First-principles data

compound & symmetry & case & theory & energy relative to the unstrained crystal at 0.8% in-plane biaxial strain [meV per atom] & energy relative to the unstrained crystal at 2% in-plane biaxial strain [meV per atom] & energy relative to the unstrained crystal at 4% in-plane biaxial strain [meV per atom] & energy relative to the unstrained crystal at 6% in-plane biaxial strain [meV per atom] & energy relative to the unstrained crystal at 8% in-plane biaxial strain [meV per atom] & energy relative to the unstrained crystal at 10% in-plane biaxial strain [meV per atom] \\
\hline
InAs & F-43m & (111) equi-biaxial tensile straining with free Poisson relaxation perpendicular to the plane & DFT (r2SCAN) & 1.4 & 8.3 & 31.9 & 68.5 & 116.1 & 172.5 \\